DFT results

trigonal cesium potassium bromide (CsK8Br) in P3m1, trigonal, (01-15) surface by r2SCAN+rVV10 -> surface energy 0.14 J/m²
cubic intermetallic Ra2Sn in Fm-3m, cubic, (331) surface by r2SCAN meta-GGA -> surface energy 0.38 J/m²
cristobalite-like GeSe2 in I-42d, (112) surface by r2SCAN+rVV10 -> surface energy 0.50 J/m²
rhombohedral rubidium tantalum oxide (RbTaO3) in R3m, rhombohedral, (10-10) surface by r2SCAN meta-GGA -> surface energy 0.76 J/m²
tetragonal gallium bismuth antimonide (Ga4Bi3Sb) in I-42m, tetragonal, (110) surface by r2SCAN meta-GGA -> surface energy 0.44 J/m²
Li13Cr3Mn2Si10HF10 in P4/mmm, (110) surface, no spin by r2SCAN meta-GGA -> surface energy 0.98 J/m²
TlY2Te4 in R-3m, (0001) surface by r2SCAN+rVV10 -> surface energy 0.16 J/m²
tetragonal magnesium cadmium tin phosphide (MgCdSn2P4) in I-4, tetragonal, (211) surface by r2SCAN+rVV10 -> surface energy 0.90 J/m²